bare Ru(0001), (2,4-dimethylpentadienyl)(ethylcyclopentadienyl)ruthenium adsorbed on a full inhibitor layer of pyridine (bound by pyridine → pyridine*; 2.5 per nm²), 1.57 nm² cell by r2SCAN+rVV10 => nearest-neighbour distance from the molecule's H to inhibitor N 2.41 Å, precursor Ru height relative to the top of the undisturbed layer (highest heavy atom) 4.1 Å, Q_Bader(adsorbate) 0.00 e